Computed values

| compound | space group | system | method | remark | result |
|---|---|---|---|---|---|
| trigonal AlGaNAs | P3m1 | under biaxial strain of -3% in the (0001) plane, other dimensions fixed | DFT-LDA | doubtful | density of states at the Fermi level 0.149 states/eV per atom |
| PtSe2 | P63/mmc | - | vdW-DF-cx | - | density of states at the Fermi level 0.544 states/eV per atom; energy relative to the octahedral (1T) structure 380.7 meV/atom |